crystal	space group	method	result
URuGa	P6̄2m, #189	r2SCAN	small-sphere absorption in water over the 400–700 nm range 11 μm²/μm³; small-sphere absorption in water over the 700–1350 nm range 4.1 μm²/μm³
AgCd₂InS₄	I4̄2m, #121	HSE06	theoretical smallest direct band-gap energy Eg,dir 1.76 eV; theoretical fundamental gap including spin–orbit effects 1.75 eV
MgHfRhIn	P4mm	r2SCAN	g(EF) 0.33 per eV per atom
CoRh₄Ir₅	P4/mmm, #123	r2SCAN	minimum cobalt–iridium bond distance d_min 2.59 Å; shortest Ir–Ir distance 2.69 Å; shortest Rh–Rh distance 2.69 Å
Sr₂Pd₂Ga	C2/c, #15	r2SCAN	principal EFG component Vzz at the Sr site 6.32 ×10²¹ V/m²; quadrupole asymmetry parameter for strontium 0.95; absolute value of the nuclear quadrupole coupling constant of strontium 46.6 MHz; highest nuclear quadrupole resonance frequency of strontium 7.17 MHz; principal EFG component Vzz at the Pd site 11.6 ×10²¹ V/m²; quadrupole asymmetry parameter for palladium 0.76
Au₄Bi₃Sb	Pm3̄m, #221	r²SCAN+rVV10	unscreened plasma energy of the conduction electrons 9.28 eV; energy of the lowest-lying plasmon 9.44 eV; Q_LSP (−ε′/ε″) at 633 nm 0.81; solar absorptance at zero transmittance 17 %; daylight transmittance of a 10 nm film 13 %; mean ε2 over 800–2500 nm (interband only, no Drude term) 26
Sr₆Au₅As	Immm, #71	r2SCAN	occupation n_5d per Au atom 9.9; occupied Au 5d band center relative to the Fermi level -4.58 eV; occupation n_4s per As atom 1.8; occupied As 4s band center relative to the Fermi level -10.27 eV; occupation n_4p per As atom 4.8; occupied As 4p band center relative to the Fermi level -2.02 eV
MgNiCo₅O₁₂	P1, #1	HSE06	maximum absolute local magnetic moment on Co (atomic-sphere integration) 1.03 μ_B
Sr2RhO3	Immm	r2SCAN	net magnetic moment μ 0.00 μB/atom
MgPt₂Au₈	C2/m, #12	r2SCAN	interband ε2 at 3 eV 9.1; interband ε2 at 5 eV 5.5
MgZnS2	P-4m2	r²SCAN shifted to the HSE06 gap	refractive index at 589 nm (E ⊥ c) 2.20; refractive index along the c axis at 589 nm 2.18
La₂Zn₅Pb	Cmcm, #63	r2SCAN	bulk modulus K 68 GPa
RbCrSnCl₆	P312, #149	r²SCAN+U+rVV10	principal EFG component Vzz at the Rb site -1.78 ×10²¹ V/m²; quadrupole asymmetry parameter for rubidium 0.00; absolute value of the nuclear quadrupole coupling constant of rubidium 5.74 MHz; highest nuclear quadrupole resonance frequency of rubidium 2.87 MHz; principal EFG component Vzz at the Cr site 0.08 ×10²¹ V/m²; quadrupole asymmetry parameter for chromium 0.04
Cu₃GeCl₂F₆	C2/m, #12	r2SCAN	E_f -1.72 eV per atom
ZrPdGa₅	P4/mmm, #123	r2SCAN	reflectance at a wavelength of 450 nm 57 %; reflectance at a wavelength of 550 nm 58 %; reflectance at a wavelength of 633 nm 60 %; reflectance at a wavelength of 650 nm 60 %
Ba₂CrNbO₆	P6₃/mmc, #194	r²SCAN+U shifted to the HSE06 gap	photon energy at which the direct absorption coefficient reaches 1 μm⁻¹ 3.40 eV; theoretical absorption onset energy minus bandgap 0.15 eV; photon energy at which the direct absorption coefficient reaches 10 μm⁻¹ 3.57 eV; α at 589 nm (direct transitions only) 0.00 per μm; limiting efficiency of a 0.5-micrometre-thick solar cell based on the direct absorption spectrum 1.7 %
Li2CdMnF6	R3	r²SCAN+U shifted to the HSE06 gap	photon energy at which the direct absorption coefficient reaches 1 μm⁻¹ 5.35 eV; theoretical absorption onset energy minus bandgap 1.19 eV; photon energy at which the direct absorption coefficient reaches 10 μm⁻¹ 7.56 eV; α at 589 nm (direct transitions only) 0.00 per μm; limiting efficiency of a 0.5-micrometre-thick solar cell based on the direct absorption spectrum 0.0 %
NiIn2SnO6	R3	r²SCAN+U	m*_DOS (electrons) 0.23 m0; effective DOS Nc (T = 300 K) 2.8e+18 per cm³; energy offset of the next same-spin conduction band 2.40 eV; effective hole mass 8.8 m0; effective hole mass for density of states calculations 14 m0; Nv at 300 K 1.4e+21 per cm³
Ba₂VO₄	P2₁/c, #14	r²SCAN+U shifted to the HSE06 gap	n at 589 nm along the indicatrix axis 8° from the crystallographic c axis 1.94; index of refraction at 589 nm approximately perpendicular to the bc-plane 1.98; b-axis refractive index at 589 nm 1.98
Li₅ReO₅	C2/m, #12	r2SCAN	net magnetic moment μ 0.00 μB/atom
Hf₃Ir₅	Cmmm, #65	r2SCAN	average Hf Bader charge 1.83 e; average Ir Bader charge -1.10 e
Ca₃YPt₈	R3m, #160	r2SCAN	V/N 18.7 Å³/atom
CrV₂Se₆	C2/m, #12	r²SCAN+rVV10	stiffness coefficient c44 26.0 GPa; stiffness coefficient c55 28.0 GPa; stiffness coefficient c66 19.4 GPa; stiffness coefficient c15 10.9 GPa; stiffness coefficient c25 4.8 GPa; stiffness coefficient c35 22.3 GPa
SrY₆Te₈	Fm3̄m, #225	r²SCAN+rVV10	stiffness coefficient c11 142 GPa; stiffness coefficient c12 14.6 GPa; stiffness coefficient c44 21.0 GPa